First-principles data

Task: estimate the DFT (r2SCAN) result for Sr12Lu23BiO48 (Cm).
Answer: net magnetic moment μ 0.0 Bohr magnetons per atom

Task: estimate the r²SCAN+D4 result for TeSe4 (Cc).
Answer: net magnetic moment μ 0.0 Bohr magnetons per atom

Task: estimate the DFT (r2SCAN) result for La2AlGe3 (Imm2).
Answer: net magnetic moment μ 0.0 Bohr magnetons per atom

Task: estimate the DFT (r2SCAN) result for Zn$_{2}$Ca (Imma).
Answer: net magnetic moment μ 0.0 Bohr magnetons per atom

Q: What does r²SCAN+U give for NbCuO$_{3}$ (C2/m)?
A: The net magnetic moment μ is 0.0 Bohr magnetons per atom.

Q: What does DFT (r2SCAN) give for Al$_{2}$CaGe$_{2}$ (I4/mmm)?
A: The net magnetic moment μ is 0.0 Bohr magnetons per atom.

Task: estimate the DFT (r2SCAN) result for RbSc2Cl6 (C2/m).
Answer: net magnetic moment μ 0.0 Bohr magnetons per atom

Q: What does PBE0 give for Na$_{4}$AlHfSi$_{2}$O$_{12}$P (Cc)?
A: The net magnetic moment μ is 0.0 Bohr magnetons per atom.